Computed values

formula, symmetry, functional, remark, result
Co2MgBaF8, P-1, r²SCAN+U, -, E_form -3.10 eV per atom
Au2Ag2Cu3, C2/m, r2SCAN, "metallic, and in good metals electrons carry most of the heat", ratio of bulk to shear moduli (K/G) 4.46; longitudinal wave velocity 3.72 km s⁻¹; S-wave velocity V_S 1.54 km s⁻¹; average sound velocity 1.75 km s⁻¹; Debye temperature T_D 211 K; minimum lattice contribution to the thermal conductivity 0.62 W/m·K